Simulation summary

GeSc<sub>2</sub>SeTe<sub>3</sub> (#44) was studied in DFT (PBEsol), where its formation enthalpy equals -0.89 eV/atom.

FePd (#221) was studied in PW91 (remark: not the ground state), where its mean density of states in a window of roughly ±0.2 eV centred on E<sub>F</sub> equals 1.341 states/eV per atom, its mean magnitude of the group velocity on the Fermi surface equals 3.007 10⁵ m/s, its spin polarization around the Fermi energy equals -83.61 % and its largest on-site spin moment equals 2.927 μ_B. In experiments on FePd (CuAu (L1_0) type, ordered, P4/mmm), the ordered moment is 2.9 μB (for Fe, extrapolated to 0 K, neutron diffraction and magnetization).

Within PBE+SOC, Pb<sub>3</sub>Ge<sub>13</sub> (#156) is found to have a mean density of states in a window of roughly ±0.4 eV centred on E<sub>F</sub> of 0.182 states/eV per atom.

Within DFT (PBEsol), Ti2Ag (I4/mmm) (-1% biaxial strain in the (001) plane) is found to have an ε<sub>⊥</sub> (normal to the (001) plane) of 1.429 %.